DFT results

| compound | case | theory | remark | ⟨ε_∞⟩ |
|---|---|---|---|---|
| Al-doped monoclinic HfO₂ (P21/c) with Al on 18.8% of cation sites and charge-compensating vacancies on 4.69% of O sites | fully relaxed Hf₂₆Al₆O₆₁ supercell, one special quasi-random structure | LDA | not checked against measurements | 4.63 |
| P42/nmc tetragonal ZrO₂, La on 12.5% of cation sites, compensating O vacancies on 3.12% of O sites | fully relaxed Zr₂₈La₄O₆₂ supercell, one special quasi-random structure | r2SCAN+rVV10 | not checked against measurements | 5.00 |
| tetragonal (P42/nmc) Hf0.5Zr0.5O2 with Sr on 6.25% of the cation sites and compensating vacancies on 3.12% of the O sites | clamped to the polar phase's (001) plane at -2% biaxial strain, in its own lowest orientation, one quasi-random Hf15Zr15Sr2O62 cell | r2SCAN+rVV10 | not checked against measurements; the tetragonal cell is distorted, and is tetragonal only on average | 4.80 |
| tetragonal (P42/nmc) HfO2 with La on 3.12% of the cation sites and Nb on 3.12% of the cation sites | stress-free, one quasi-random Hf30LaNbO64 cell | PBEsol | not checked against measurements; the tetragonal cell is distorted, and is tetragonal only on average | 5.15 |